Simulation summary

* PmRhBi [Pnma]: r2SCAN meta-GGA (remark: 4f moments left out) net spin moment 0.00 μB/atom
* Li4MnF8 [P2]: r2SCAN+U E_form -2.92 eV per atom
* RbAu2Br6Cl [Cc], gap: HSE06, wavelength: 589, thickness: 500: r2SCAN+rVV10 with independent particles and HSE06's gap high-frequency dielectric constant ε∞ in the independent-particle approximation 5.68
* K2Cd2MnS4 [C2/c]: r2SCAN meta-GGA ρ_calc 3.49 g/cm3, atomisation energy per atom 3.20 eV per atom
* SrPtSi3 [Cmmm]: r2SCAN meta-GGA E_form -0.58 eV per atom
* LiCrV3O5 [P2_1/m]: r2SCAN+U net spin moment 0.00 μB/atom
* CuMnF4 [P2_1/c]: PBE+U calculated bandgap energy 0.31 eV
* Sr2PbV2O8 [R3m]: HSE06 hybrid DFT calculated bandgap energy 4.76 eV
* K2Cu2GeS4 [P1]: HSE06 hybrid DFT E_form -0.77 eV per atom
* Cu2HgS2 [C2]: r2SCAN meta-GGA volume per atom 19.7 Å³ per atom
* hexagonal close-packed germanium: DFT (PBE) ρ_calc 6.23 g/cm3, energy relative to competing phases 328 meV atom⁻¹, atomisation energy per atom 3.40 eV per atom, density of states at the Fermi level 0.45 per eV per atom; vs experimental value: Ge (Fd-3m): cohesive energy = 376.6 kJ/mol (enthalpy of atomisation); Ge (diamond cubic, Fd-3m): density = 5.323 g/cm³ (293 K)
* FeTaO4 (iron orthotantalate) [I4_1md]: r2SCAN+rVV10 volume per atom 11.0 Å³ per atom
* FeCrO4Br [Imm2]: r2SCAN+U+rVV10 volume per atom 16.8 Å³ per atom
* FeAlO2(OH)2 [Fdd2]: a study of an altermagnet's splitting in HSE06 (with r2SCAN+rVV10's k-mesh correction) (remark: from a coarse k-mesh) HSE06 mean altermagnetic band splitting 0.103 eV
* Cs3ZrAs2 [Ibam]: r2SCAN+rVV10 (remark: the magnetic order is undecided) net spin moment 0.00 μB/atom
* Na2CdH4 [Fddd], element: H: DFT (PBE) energy relative to competing phases after complete removal of hydrogen -3 meV atom⁻¹
* TmRu3B2 [P6/mmm]: DFT (PBE) ρ_calc 10.44 g/cm3, energy relative to competing phases -11 meV atom⁻¹, density of states at the Fermi level 0.61 per eV per atom
* Sr4CaCu2Hg [I4/mcm]: r2SCAN meta-GGA net spin moment 0.00 μB/atom
* CaBiBr2 [R-3m]: r2SCAN+rVV10 ρ_calc 4.93 g/cm3
* LaFe2O3N [P6_322]: DFT (PBE) calculated bandgap energy 1.10 eV
* Ba2AlUO6 [Fm-3m]: r2SCAN+U E_form -3.44 eV per atom
* Heusler Ni2NbAl: r2SCAN meta-GGA ρ_calc 7.49 g/cm3, atomisation energy per atom 5.28 eV per atom, density of states at the Fermi level 0.54 per eV per atom
* Cs2RbAu3As2 [R-3m]: r2SCAN meta-GGA E_form -0.58 eV per atom
* Ni2RhAl3 [P4/mmm]: r2SCAN meta-GGA calculated bandgap energy 0.00 eV